Computed values

r²SCAN run on Nb2PtCu in P4/mmm finished: calculated band gap = 0.00 eV
r²SCAN run on Al₄ZrSc₃ in Pmma, no. 51 finished: calculated band gap = 0.00 eV